Formula & Symmetry & Case & Method & Remark & Result \\
\hline
Ag2MoTe4 & I-42m & - & GW (G₀W₀@HSE06) & - & calculated lowest direct bandgap 1.065 eV \\
SiGe$_7$ & P$\bar{4}$m2 & P = 3 GPa & r2SCAN & - & volume change -3.605 % \\
CuAg$_2$Li$_3$ & Amm2 & - & PBEsol & - & calculated electronic band gap 0.0 eV \\
CoW$_5$Nb$_4$ & P4/mmm & - & r2SCAN & - & optical reflectivity at a wavelength of 589 nm 61.16 %; refractive index at 589 nm 2.946; extinction coefficient at 589 nm 3.844; refractive index at 193 nm 1.209; extinction coefficient at 193 nm 3.212 \\
Rb2NaNF6 & Fm-3m & - & DD-r2SCANH & - & calculated lowest direct bandgap 6.443 eV \\
SnLi$_2$Te$_3$ & Cm & Cm ordering & r2SCAN & - & heat of formation -0.6 eV atom⁻¹ \\
Co2NiGe3 & P4/mmm & - & TM & doubtful: it includes the strain energy of another functional's geometry & heat of formation -0.2 eV atom⁻¹ \\
Ba3AsClBr2 & P4/mmm & - & r2SCAN & - & elastic constant C$_{13}$ 7.80 GPa; elastic constant C$_{33}$ 67.48 GPa; elastic constant C$_{44}$ 10.16 GPa; Hill-averaged Poisson ratio 0.260; v$_L$ (polycrystal) 3.539 km s⁻¹; transverse sound velocity v$_t$ of the polycrystalline aggregate 2.016 km s⁻¹ \\
ScTl3C3 & P63/mmc & - & r2SCAN & without LO-TO splitting & highest phonon wavenumber at q = 0 (without LO–TO splitting) 522 cm^-1 \\
Al$_3$Cu$_3$Ag & I4mm & - & PBEsol & - & mean atomic volume 14 Å^3/atom \\
Sc$_4$InN$_5$ & I4/m & +1.5% biaxial (001) strain at constant perpendicular cell length & optB88-vdW & - & calculated electronic band gap 1.0 eV \\
Cu$_3$K$_2$RbSb$_2$ & R$\bar{3}$m & - & HSE06 & - & mean atomic volume 30 Å^3/atom \\
Cs4MgCdSn2 & Cm & - & r2SCANh & - & calculated electronic band gap 0.8 eV \\
CsAlS2 & C2/c & -2.25% uniaxial strain along [010], other dimensions held & HSE06 & - & calculated lowest direct bandgap 4.599 eV; directional harmonic mean hole mass ⟨1/m$_h$*⟩⁻¹ 1.938 m_0; E(ε) − E(0) 1.245 meV atom⁻¹; tension-positive uniaxial stress -0.525 GPa \\
Bi$_4$Sc$_2$Ba$_3$ & C2/m & under biaxial strain of -0.75% in the (100) plane & r2SCAN & - & longest Sc bond length in the first coordination shell 3.005 Å; relative change in the (100) interplanar spacing 0.602 % \\
NiBaSi & P2$_1$3 & - & PET-OMat-S (machine-learned potential) & - & mean atomic volume 23 Å^3/atom \\
Cu$_2$NiIr & C2/m & - & r2SCAN+rVV10 & - & mean density of states in a window of roughly ±0.2 eV centred on E$_F$ 0.900 states/eV per atom; mean Fermi velocity ⟨v$_F$⟩ 3.048 10⁵ m/s \\
Ni$_2$Co$_3$ & P4/mmm & - & PET-OMat-S (machine-learned potential) & - & B$_0$ 182 GPa \\
AgCaTeF & P4/nmm & - & PET-MAD-S 1.6 (machine-learned potential) & - & lowest optical phonon frequency at Γ (imaginary shown as negative) 53.50 cm^-1 \\
MoW$_3$O$_{12}$ & I4mm & +2.4% uniaxial deformation along [100] & TASK & doubtful & extinction coefficient at 589 nm 0.274 \\
CsMnFeO6 & P312 & - & MS0 & - & largest local magnetic moment (spin contribution) 2.171 Bohr magnetons \\
CrInCs$_2$I$_6$ & Fm$\bar{3}$m & - & HSE06 & not the ground state & calculated electronic band gap 1.1 eV \\
MoTiN$_2$ & R$\bar{3}$m & - & MACE-MPA-0 (machine-learned potential) & without LO-TO splitting & highest phonon wavenumber at q = 0 (without LO–TO splitting) 454 cm^-1 \\
SnCuAgTe$_3$ & P2$_1$/m & - & SevenNet-l3i5 (machine-learned potential) & - & Hill shear modulus 11.30 GPa; E$_{Hill}$ 30.61 GPa; Hill-averaged Poisson ratio 0.354; v$_L$ (polycrystal) 2.700 km s⁻¹; transverse sound velocity v$_t$ of the polycrystalline aggregate 1.283 km s⁻¹; Debye temperature from elastic constants 143.0 K \\
Ga$_4$RhLa$_2$Ge$_2$ & I4/mmm & - & MACE-MPA-0 (machine-learned potential) & - & mean atomic volume 22 Å^3/atom \\
Zn$_2$SrO$_3$ & Immm & - & SevenNet-0 (machine-learned potential) & - & Hill shear modulus 47.95 GPa; E$_{Hill}$ 126.3 GPa; Hill-averaged Poisson ratio 0.317; v$_L$ (polycrystal) 5.568 km s⁻¹; transverse sound velocity v$_t$ of the polycrystalline aggregate 2.880 km s⁻¹; Debye temperature from elastic constants 410.8 K \\
AgCo$_3$Ti$_8$ & P4/mmm & - & PET-OMat-S (machine-learned potential) & - & lowest optical phonon frequency at Γ (imaginary shown as negative) 51.39 cm^-1 \\
CaBa$_2$As$_2$ & Cmc2$_1$ & - & PET-OMat-S (machine-learned potential) & without LO-TO splitting & highest phonon wavenumber at q = 0 (without LO–TO splitting) 211 cm^-1 \\
CoV & Pm$\bar{3}$m & -1.5% uniaxial deformation along [111] & LDA & - & mean atomic volume 11 Å^3/atom \\
ZnHfO3 & R-3c & - & MACE-MPA-0 (machine-learned potential) & - & mean atomic volume 12 Å^3/atom \\
PdHfSc$_2$ & P4/mmm & - & r2SCAN & - & Debye temperature from elastic constants 284.6 K \\
Sr2AuZn & P21/m & -1.5% biaxial strain in the (001) plane & r2SCAN & - & mean density of states in a window of roughly ±0.2 eV centred on E$_F$ 0.681 states/eV per atom; E(ε) − E(0) 1.935 meV atom⁻¹; average in-plane stress (tensile positive) -0.713 GPa \\